Computed values

monoclinic RbCsHOCl (Cm), point defect V_H^×, 30-atom supercell, elemental reference states | r2SCAN | defect formation energy 2.7 eV
Ti5In2Sn (I4/mmm), neutral In-on-Ti antisite (next to 4 Sn and 8 Ti), 40-atom cell, from the pure elements | SevenNet-l3i5 (machine-learned potential) | defect formation energy 0.4 eV
Ba2Bi2O2Te3 (C2/m), neutral Te vacancy (6-fold site), 27-atom cell, from the pure elements | PBEsol | defect formation energy 1.9 eV
PbBi2Po4 (R-3m), neutral Pb-on-Bi antisite, 28-atom cell, from the pure elements | r2SCAN+SOC (remark: doubtful: it includes the strain energy of another functional's geometry) | defect formation energy -0.3 eV
rhombohedral Cu5Rh3 (R-3m), point defect V_Rh^×, 32-atom supercell, Rh-rich conditions | PBEsol | defect formation energy 1.3 eV
hexagonal Ga5InSr5 (P-6m2), point defect V_Ga^× (4-fold site), 33-atom supercell, elemental reference states | r2SCAN | defect formation energy 1.4 eV
monoclinic ordered Sr0.75Ca0.25SnO3 (Pm), point defect V_O^× (site 2 of 8), 40-atom supercell, elemental reference states | PBEsol | defect formation energy 4.3 eV
PbBi2S4 (R-3m), neutral Pb-on-Bi antisite, 28-atom cell, from the pure elements | rVV10 | defect formation energy 0.4 eV